DFT results

With PBE, we obtain for Bi2HoO4Br [P4/mmm, No. 123] a B0 of 66 GPa.